DFT results

W3Rh5 (Amm2), neutral Rh vacancy (site 2 of 3), 32-atom cell | r2SCAN meta-GGA | DOS within ~0.4 eV of E_F 0.755 states/eV per atom
YAuSi (P63/mmc), neutral Si vacancy, 24-atom cell | GGA-PBEsol | DOS within ~0.4 eV of E_F 0.483 states/eV per atom
Cu2GeS3 (Imm2), As substituting for S (next to 3 Cu and 1 Ge), 1 in 15 | HSE06 hybrid DFT | DOS within ~0.4 eV of E_F 0.105 states/eV per atom
Ga3B15P16O2 (P3), far pair | BEEF-vdW | DOS within ~0.4 eV of E_F 0.102 states/eV per atom